compound & system & functional & remark & Voronoi spin population of the atom [electrons] \\
\hline
monoclinic hafnium oxide & nearest-neighbor Si_Hf–Nb_Hf pair, charge 0, spin 1/2, about C1 symmetry, nucleus: Nb with 7 O at 2.01 to 2.27 Å, part of the defect and with the most spin & PBEsol on HSE06 geometries & - & 0.665 \\
4H-silicon carbide & Mo_i center, 4H polytype, charge +2, spin 1, about Cs symmetry, nucleus: Si with 4 C at 1.76 to 2.04 Å and 1 Mo at 2.24 Å, 2.24 Å from the atom with the most spin, mean of 2 alike & PBEsol on HSE06 geometries & the ground state is unsure & 0.050 \\
c-silicon & nearest-neighbor Cr_i–Au_Si pair, charge 0, spin 3/2, about C3v symmetry, nucleus: Si with 4 Si at 2.32 to 2.42 Å and 1 Cr at 2.51 Å, 2.51 Å from the atom with the most spin, mean of 3 alike & DD-PBE0 on HSE06 geometries & may be spin-contaminated; sensitive to the k-mesh & 0.081 \\